| crystal | theory | remark | result |
|---|---|---|---|
| Fm-3m KI(110) on R3m GeTe(11-20) | r2SCAN+rVV10 | - | work of separation 0.234 J/m²; minimum interfacial distance 3.16 angstrom; interfacial dipole energy -0.620 eV |
| cubic AgCl(110)/perovskite CaSnO₃(100) stack, coincidence cell 2 | r2SCAN+rVV10 | - | work of separation 1.27 J/m²; minimum interfacial distance 2.10 angstrom; interfacial dipole energy -0.323 eV |
| hexagonal Mg(0001)/B2 ErMg(100) stack | r2SCAN+rVV10 | - | work of separation 1.65 J/m²; minimum interfacial distance 3.12 angstrom; ΔΦ (Mg relative to ErMg) 0.790 eV |
| cubic SrF₂(111)/trigonal SnS₂(0001) stack | r2SCAN+rVV10 | - | work of separation 0.229 J/m²; minimum interfacial distance 2.98 angstrom; interfacial dipole energy -0.0476 eV |
| orthorhombic SrNbO₃(101)/fcc Au(100) stack, coincidence cell 2 | r2SCAN+rVV10 | - | work of separation 1.82 J/m²; minimum interfacial distance 3.22 angstrom; ΔΦ (SrNbO₃ relative to Au) -3.42 eV |
| rhombohedral NiCl₂(0001)/hexagonal WSe₂(0001) stack | r2SCAN+rVV10 | - | work of separation 0.315 J/m²; minimum interfacial distance 3.75 angstrom; interfacial dipole energy 0.000453 eV |
| cubic SrS(100)/monoclinic ZrSe₃(001) stack | r2SCAN+rVV10 | - | work of separation 0.319 J/m²; minimum interfacial distance 3.43 angstrom; interfacial dipole energy -0.363 eV |
| rock-salt LiF(100)/B1 KI(110) stack | r2SCAN+rVV10 | - | work of separation 0.203 J/m²; minimum interfacial distance 2.78 angstrom; interfacial dipole energy -0.0585 eV |
| Fm-3m Pt(100) on I4/mmm Y2BiO2(001), fit 2 | r2SCAN+rVV10 | - | work of separation 4.31 J/m²; minimum interfacial distance 3.08 angstrom; ΔΦ (Pt relative to Y₂BiO₂) 1.77 eV |
| P42/mnm RuO2(100) on Fm-3m CoSi2(110), fit 2 | r2SCAN+rVV10 | - | work of separation 3.44 J/m²; minimum interfacial distance 1.72 angstrom; ΔΦ (RuO₂ relative to CoSi₂) 0.779 eV |
| WC-type ZrTe(10-11)/hexagonal GaN(11-20) stack | r2SCAN+rVV10 | this method failed a lab check: work of separation | work of separation 1.98 J/m² |
| hexagonal Mg(10-10)/B1 NaI(100) stack | r2SCAN+rVV10 | this method failed a lab check: work of separation | work of separation 0.237 J/m² |
| C2/c Y2GeO5(20-1) on R-3 Y6WO12(10-11) | r2SCAN+rVV10 | - | work of separation 1.82 J/m²; minimum interfacial distance 2.16 angstrom; interfacial dipole energy 2.00 eV |
| β-Ta₂N(10-10)/orthorhombic ZnSiN₂(010) stack | r2SCAN+rVV10 | this method failed a lab check: work of separation | work of separation 3.70 J/m² |
| P42/mnm IrO2(110) on Fm-3m Pt(100) | r2SCAN+rVV10 | - | work of separation 2.40 J/m²; minimum interfacial distance 1.99 angstrom; ΔΦ (IrO₂ relative to Pt) 0.186 eV |
| Fm-3m Cu(100) on Fm-3m SrO(100) | r2SCAN+rVV10 | this method failed a lab check: work of separation | work of separation 0.921 J/m² |
| rhombohedral ZnTiO₃(0001)/hexagonal MoS₂(0001) stack | r2SCAN+rVV10 | - | work of separation 0.534 J/m²; minimum interfacial distance 2.60 angstrom; interfacial dipole energy 0.566 eV |
| Fe(110)/HfGeO₄(001) (scheelite type) | r2SCAN+rVV10 | this method failed a lab check: a work of adhesion's change between two substrates | work of separation 2.05 J/m²; metal–substrate work of adhesion Wa (not exceeding 2σ_metal) 2.05 J/m²; equilibrium contact angle 106 degrees |
| cubic GaSb(111)A/paraelectric BaAl₂O₄(0001) stack | r2SCAN+rVV10 | - | work of separation 0.985 J/m²; minimum interfacial distance 1.96 angstrom; interfacial dipole energy 2.74 eV |
| fcc Pt(100)/monoclinic Ba₂ZnO₃(001) stack | r2SCAN+rVV10 | this method failed a lab check: work of separation | work of separation 1.49 J/m² |
| cubic KBr(100)/hexagonal LaBr₃(11-20) stack | r2SCAN+rVV10 | - | work of separation 0.130 J/m²; minimum interfacial distance 3.61 angstrom; interfacial dipole energy 0.0510 eV |
| fcc Ni(100)/cubic NaF(100) stack | r2SCAN+rVV10 | this method failed a lab check: work of separation | work of separation 0.474 J/m² |
| Fm-3m KF(100) on Immm RbO(011) | r2SCAN+rVV10 | - | work of separation 0.285 J/m²; minimum interfacial distance 2.76 angstrom; interfacial dipole energy 0.118 eV |
| α-W(110)/tetragonal Ni₃P(110) stack | r2SCAN+rVV10 | - | work of separation 4.16 J/m²; minimum interfacial distance 2.39 angstrom; ΔΦ (W relative to Ni₃P) 0.195 eV |